Calculated properties

AlIn3PAs3 (space group Pm, monoclinic) by PET-OMAD-S (machine-learned potential) → formation energy from the elements -0.26 eV/atom
TiSc2BaO6 (space group R32, rhombohedral) by MACE-MPA-0 (machine-learned potential) → formation energy from the elements -3.16 eV/atom
ZrSnS2Se2 (space group P2/m, monoclinic) by DFT (LDA) (remark: doubtful: it includes the strain energy of another functional's geometry) → formation energy from the elements -0.89 eV/atom
Ni2DyGeSi (space group P4/nmm, tetragonal) by DFT-PBE → formation energy from the elements -0.78 eV/atom
AgHgO (space group F-43m, cubic) by DFT-PBEsol → formation energy from the elements 0.03 eV/atom
HfVS4 (space group P-6m2), spins ferromagnetic by DFT (LDA) (remark: doubtful: it includes the strain energy of another functional's geometry) → formation energy from the elements -1.20 eV/atom
copper cobalt tin selenide (space group C2, monoclinic) by PET-OMat-S (machine-learned potential) → formation energy from the elements -0.24 eV/atom
Cr3PO7 (space group R3m, rhombohedral) by PBE+U → formation energy from the elements -2.30 eV/atom
Sr2HfNbO6 (space group I4/m) by DFT-PBEsol → formation energy from the elements -3.21 eV/atom
ordered Ge0.5Si0.5P (space group P3m1, trigonal) by r²SCAN+rVV10 → formation energy from the elements -0.06 eV/atom
ordered Sn0.5Ge0.5Pb7 (space group P-42m, tetragonal) by DFT-PBE → formation energy from the elements 0.24 eV/atom
B2NSb (space group P3m1, trigonal) by SevenNet-0 (machine-learned potential) (remark: doubtful: it relaxed to a cell whose proportions differ from the given one's by over 8%) → formation energy from the elements 0.50 eV/atom
AlGaScN3 (space group I4mm, tetragonal) by SevenNet-0 (machine-learned potential) → formation energy from the elements -1.04 eV/atom
lead metastannate (space group Amm2, orthorhombic) by DFT-PBE → formation energy from the elements -1.24 eV/atom
ordered Ta0.75Nb0.25Ru (space group Pmmm, orthorhombic) by DFT (r2SCAN) → formation energy from the elements -0.34 eV/atom
PdNi3Si4 (space group Pm) by DFT-PBE → formation energy from the elements -0.49 eV/atom
NbTaCN (space group R3m, rhombohedral) by SevenNet-0 (machine-learned potential) → formation energy from the elements -0.81 eV/atom
WTaCAl (space group R3m, rhombohedral) by DFT-PBE → formation energy from the elements -0.20 eV/atom
In2GaSb3 (space group Imm2) by vdW-DF-cx → formation energy from the elements -0.08 eV/atom
VZrHfN3 (space group P3m1, trigonal) by DFT (LDA) (remark: doubtful: it includes the strain energy of another functional's geometry) → formation energy from the elements -1.83 eV/atom
MgCo6Ge3Si3 (space group P-6m2) by PET-OMat-S (machine-learned potential) → formation energy from the elements -0.35 eV/atom
CuNiMn2Sb2 (space group R3m, rhombohedral) by DFT-PBEsol → formation energy from the elements -0.01 eV/atom
GaAl2Sb3 (space group Cc) by PET-OMAD-S (machine-learned potential) → formation energy from the elements -0.12 eV/atom
Re3MoGdSi2 (space group Pnnm, orthorhombic) by PBE+U → formation energy from the elements -0.38 eV/atom